Calculated properties

formula	space group	theory	result
BaSrHfS₄	I4mm	r2SCAN+rVV10	energy offset between the first and second valence bands 0.17 eV
CoHf3S6	R-3	r2SCAN	bulk resistivity times mean free path along the axis where the product is largest 124 ×10⁻¹⁶ Ω m²; spin polarization P of the electric current -6 %
CsHgIn₂Br₈	R3̄	r2SCAN+rVV10	average net Bader charge per Cs atom 0.87 e; average net Bader charge per Hg atom 0.47 e; average net Bader charge per In atom 1.44 e; average net Bader charge per Br atom -0.53 e
CaYV2O6	Pc	r2SCAN+U	magnetic moment per atom 0.00 μB per atom
Fe2WO6	Pnnm	r2SCAN+U	K/μ 2.01; speed of sound (longitudinal) 6.01 km s⁻¹; transverse wave speed cT 3.29 km s⁻¹; average acoustic velocity 3.66 km s⁻¹; T_Debye 486 K; minimum lattice contribution to the thermal conductivity 1.4 W/(m·K)
Sc₄PtC₂	Cmcm	r2SCAN	Sc spin moment magnitude (with SOC) 0.10 μB; total spin magnetic moment with spin-orbit coupling 1.25 μB per formula unit
ZnGeP	C2/m	r2SCAN shifted to the HSE06 gap	RI at 589 nm (along b) 3.78; refractive index at 589 nm at 13° to the c axis 3.94; n (λ = 589 nm, E at 18° to a) 4.89
C₂₈H₂₆Si₂	P1̄	r2SCAN+rVV10	electron mass 14° off the a-axis 1.6 mₑ; me* at 14° from b 6.1 mₑ